Calculated properties

| Compound | System | Theory | Remark | Thermochemical reaction threshold ΔE(0 K) [eV] |
|---|---|---|---|---|
| gas-phase dissociative ionization e⁻ + LaCl2(OtBu) → LaCl(OtBu) + Cl⁺ + 2 e⁻ | - | PBE0-D3(BJ)//ωB97X-D3(BJ) | not checked against measurements | 18.18 |
| the gas-phase dissociative ionization e⁻ + IrCp(NCMe) → IrCp⁺ + MeCN + 2 e⁻ | NCMe: acetonitrile | ωB97M-V//ωB97X-D3(BJ) | not checked against measurements | 9.31 |
| gas-phase ion-pair formation e⁻ + Cu(acac)(C2Me2) → Cu(acac)⁻ + MeC≡CMe⁺ + e⁻ | C2Me2: 2-butyne, acac: acetylacetonato | PBE0-D3(BJ)//ωB97X-D3(BJ) | not checked against measurements | 10.39 |
| gas-phase dissociative electron attachment e⁻ + Sc(NHMe)3 → Sc(NHMe)2 + NHMe⁻ | - | CCSD(T)//ωB97X-D3(BJ) | not checked against measurements | 3.65 |
| the gas-phase ion-pair formation e⁻ + InBr3(SMe2) → InBr3⁻ + Me2S⁺ + e⁻ | - | CCSD(T)//ωB97X-D3(BJ) | not checked against measurements | 7.31 |
| gas-phase dissociative ionization e⁻ + Ni(NMe2)2 → Ni(NMe2) + NMe2⁺ (rearranged) + 2 e⁻ | - | PBE0-D3(BJ)//ωB97X-D3(BJ) | not checked against measurements; a ground state's spin is unsure | 8.78 |
| the gas-phase dissociative ionization e⁻ + Nb(NH2)5 → Nb(NH2)4 + NH2⁺ + 2 e⁻ | - | CCSD(T)//ωB97X-D3(BJ) | not checked against measurements | 13.99 |
| ScCl(NiPr2) + Cl⁻ channel of DEA to gaseous ScCl2(NiPr2) | - | r2SCAN-D4//ωB97X-D3(BJ) | not checked against measurements | 1.80 |
| gas-phase dissociative ionization e⁻ + AlCl2(StBu) → AlCl(StBu) + Cl⁺ + 2 e⁻ | - | CCSD(T)//ωB97X-D3(BJ) | not checked against measurements | 17.91 |
| the gas-phase ion-pair formation e⁻ + SiCl(NMe2)3 → SiCl(NMe2)2⁻ + NMe2⁺ (rearranged) + e⁻ | - | B2GP-PLYP-D3(BJ)//ωB97X-D3(BJ) | not checked against measurements | 8.38 |
| gas-phase dissociative electron attachment e⁻ + Cr(CO)5(SMe2) → Cr(CO)4(SMe2)⁻ + CO | - | PBE0-D3(BJ)//ωB97X-D3(BJ) | not checked against measurements | 0.26 |
| the gas-phase dissociative electron attachment e⁻ + HNsBu2 → CH3CH2CHNHCH(CH3)CH2CH3⁻ + CH3 | parent molecule: di-sec-butylamine | CCSD(T)//ωB97X-D3(BJ) | not checked against measurements | 3.62 |
| gas-phase dissociative electron attachment e⁻ + BCpMe2 → BCpMe⁻ + CH3 | - | CCSD(T)//ωB97X-D3(BJ) | not checked against measurements | 2.93 |
| gas-phase ion-pair formation e⁻ + MnCp(CO)(NH3) → MnCp(CO)⁻ + NH3⁺ + e⁻ | - | ωB97M-V//ωB97X-D3(BJ) | not checked against measurements; a ground state's spin is unsure; spin-contaminated | 10.15 |
| gas-phase dissociative electron attachment e⁻ + PMe2(tBu) → PMe2⁻ + tBu | - | B2GP-PLYP-D3(BJ)//ωB97X-D3(BJ) | not checked against measurements | 2.23 |
| gas-phase dissociative ionization e⁻ + MnCp(CO)2(PH3) → MnCp(CO)(PH3) + CO⁺ + 2 e⁻ | - | ωB97M-V//ωB97X-D3(BJ) | not checked against measurements; the double hybrid and the other functionals disagree; a ground state's spin is unsure | 15.91 |
| gas-phase dissociative electron attachment e⁻ + BMe2(SiMe3) → BMe(SiMe3) + CH3⁻ | - | ωB97M-V//ωB97X-D3(BJ) | not checked against measurements | 4.24 |
| gas-phase dissociative ionization e⁻ + SiH(NMe2) → SiH + NMe2⁺ (rearranged) + 2 e⁻ | - | B2GP-PLYP-D3(BJ)//ωB97X-D3(BJ) | not checked against measurements | 9.80 |
| gas-phase dissociative ionization e⁻ + BCl(NMe2)2 → BCl(NMe2) + NMe2⁺ (rearranged) + 2 e⁻ | - | ωB97M-V//ωB97X-D3(BJ) | not checked against measurements | 10.59 |
| the gas-phase dissociative ionization e⁻ + Co(acac)(CO) → Co(acac)⁺ + CO + 2 e⁻ | acac: acetylacetonato | ωB97M-V//ωB97X-D3(BJ) | not checked against measurements | 8.20 |
| gas-phase dissociative ionization e⁻ + SbH(tBu)2 → Sb(tBu)2 + H⁺ + 2 e⁻ | - | CCSD(T)//ωB97X-D3(BJ) | not checked against measurements | 16.43 |
| gas-phase dissociative ionization e⁻ + TePhCl → TeCl + Ph⁺ + 2 e⁻ | - | PBE0-D3(BJ)//ωB97X-D3(BJ) | not checked against measurements | 10.91 |
| gas-phase dissociative ionization e⁻ + SbCl2(NEtMe) → SbCl(NEtMe)⁺ + Cl + 2 e⁻ | - | CCSD(T)//ωB97X-D3(BJ) | not checked against measurements | 10.13 |
| gas-phase ion-pair formation e⁻ + AsMe2(OtBu) → AsMe2⁻ + OtBu⁺ (rearranged) + e⁻ | - | ωB97M-V//ωB97X-D3(BJ) | not checked against measurements | 8.30 |
| gas-phase ion-pair formation e⁻ + SnEt2Cl2 → SnEtCl2⁻ + C2H5⁺ + e⁻ | - | CCSD(T)//ωB97X-D3(BJ) | not checked against measurements | 7.76 |
| gas-phase dissociative electron attachment e⁻ + BMe3(PMe3) → BMe2(PMe3)⁻ + CH3 | - | PBE0-D3(BJ)//ωB97X-D3(BJ) | not checked against measurements | 3.86 |
| the gas-phase dissociative electron attachment e⁻ + TaCl4(NiPr2) → TaCl4 + NiPr2⁻ | - | PBE0-D3(BJ)//ωB97X-D3(BJ) | not checked against measurements | 2.58 |
| gas-phase dissociative ionization e⁻ + SbMe2(tBu) → SbMe2⁺ + tBu + 2 e⁻ | - | r2SCAN-D4//ωB97X-D3(BJ) | not checked against measurements | 9.46 |
| electron-impact cracking of LaCl3(CO) gas to LaCl3⁺ + CO + 2e⁻ | - | ωB97M-V//ωB97X-D3(BJ) | not checked against measurements | 10.58 |
| gas-phase ion-pair formation e⁻ + As(NMe2) → As⁻ + NMe2⁺ (rearranged) + e⁻ | - | ωB97M-V//ωB97X-D3(BJ) | not checked against measurements; a ground state's spin is unsure | 7.15 |
| gas-phase dissociative ionization e⁻ + Se(NHMe)(NEtMe) → Se(NHMe) + NEtMe⁺ (rearranged) + 2 e⁻ | - | PBE0-D3(BJ)//ωB97X-D3(BJ) | not checked against measurements | 7.02 |
| gas-phase ion-pair formation e⁻ + PH(NEt2)2 → PH(NEt2)⁻ + NEt2⁺ (rearranged) + e⁻ | - | r2SCAN-D4//ωB97X-D3(BJ) | not checked against measurements | 7.06 |